Computed values

Crystal & Space group & Case & Theory & Remark & Change in the relaxed work of separation per Cr atom (its segregation energy from the crystal to the new surface, negative if it embrittles) [eV] & Relative change in the relaxed work of separation (from the pure crystal's) [%] \\
\hline
Rh & Fm$\bar{3}$m & cleavage along a (111) plane doped with Cr at Rh sites, Γ_Cr = 4.0 nm⁻² (1 per 4 primitive 2D cells), cell charge q = 0, cleaved between atomic planes spaced by 2.19 Å & PBEsol on rescaled r²SCAN geometries & the same calculation in r2SCAN missed its lab check & 0.32 & 4.2 \\